Simulation summary

[optB88-vdW] In(OH)3 (R-3): V/N = 9.2 A^3/atom